DFT results

Sc6ON4 (C2/m) | OFR2 | density of states N(E) averaged over approximately E<sub>F</sub> ± 0.4 eV 0.276 states/eV per atom | mixing energy relative to Sc<sub>6</sub>N<sub>5</sub> and Sc<sub>6</sub>O<sub>5</sub> in the C2/m structure -38.29 meV atom⁻¹
YRh<sub>5</sub>SnP<sub>2</sub> (#123), Si<sub>Sn</sub> defect, substitution level 1/4 | rev-vdW-DF2 | density of states N(E) averaged over approximately E<sub>F</sub> ± 0.4 eV 0.399 states/eV per atom
L12 Ni<sub>3</sub>Sn (#221), Ti<sub>Sn</sub> defect, doped with 12.5% titanium | BLYP | density of states N(E) averaged over approximately E<sub>F</sub> ± 0.4 eV 0.786 states/eV per atom
TaW<sub>2</sub>MoAs<sub>6</sub> (#8) | r²SCAN+rVV10 | density of states N(E) averaged over approximately E<sub>F</sub> ± 0.4 eV 0.388 states/eV per atom
TiPdNi<sub>2</sub>Ge<sub>2</sub> (#99) | DFT-PBEsol | density of states N(E) averaged over approximately E<sub>F</sub> ± 0.4 eV 0.918 states/eV per atom | spin polarisation near the Fermi level -0.59 % | largest local magnetic moment (spin contribution) 0.034 μ_B
NbNiGe (#139) | HSE03 | density of states N(E) averaged over approximately E<sub>F</sub> ± 0.4 eV 0.518 states/eV per atom
Y3Cu9Al2 (C2/m), neutral Cu vacancy (6-fold site), 28-atom cell | DFT (LDA) | density of states N(E) averaged over approximately E<sub>F</sub> ± 0.4 eV 0.528 states/eV per atom
CuAl<sub>5</sub> (#187), neutral V<sub>Al</sub> defect (site 3 of 3), simulation box of 24 atoms | DFT-PBEsol | density of states N(E) averaged over approximately E<sub>F</sub> ± 0.4 eV 0.419 states/eV per atom
YPt<sub>4</sub>GaAl<sub>2</sub> (#166), Pb<sub>Ga</sub> defect, substitution level 1/4 | DFT-r2SCAN | density of states N(E) averaged over approximately E<sub>F</sub> ± 0.4 eV 0.247 states/eV per atom
MgV4AlC2 (P-6m2), neutral C vacancy, 32-atom cell | DFT-PBEsol | density of states N(E) averaged over approximately E<sub>F</sub> ± 0.4 eV 0.761 states/eV per atom
NiAs-type SnCu (P63/mmc), Ni substituting for Sn, 1 in 16 | DFT-HSE06 | density of states N(E) averaged over approximately E<sub>F</sub> ± 0.4 eV 0.297 states/eV per atom
Si<sub>7</sub>C<sub>5</sub>Ge<sub>2</sub> (#44), P<sub>Ge</sub> defect, substitution level 1/4 | DFT-HSE06 | density of states N(E) averaged over approximately E<sub>F</sub> ± 0.4 eV 0.070 states/eV per atom
NbIrNiZn (#119), Cu<sub>Ni</sub> defect, substitution level 1/8 | HSE03 (remark: doubtful: the average over energy may be far from the value at the Fermi level itself, and can even change the other way) | density of states N(E) averaged over approximately E<sub>F</sub> ± 0.4 eV 0.312 states/eV per atom
SrMg<sub>2</sub>Rh (#63), Ca<sub>Mg</sub> defect, substitution level 1/16 | DFT-r2SCAN | density of states N(E) averaged over approximately E<sub>F</sub> ± 0.4 eV 0.490 states/eV per atom
RuI3 (P63/mcm), Co substituting for Ru, 1 in 6 | DFT (LDA) | density of states N(E) averaged over approximately E<sub>F</sub> ± 0.4 eV 0.875 states/eV per atom | net μ<sub>spin</sub> per cell 0.029 μ_B | largest local magnetic moment (spin contribution) 0.014 μ_B
Sr2MgPd3Ge4 (P-4m2), neutral Mg-on-Pd antisite (5-fold site), 30-atom cell | DFT-r2SCAN | density of states N(E) averaged over approximately E<sub>F</sub> ± 0.4 eV 0.441 states/eV per atom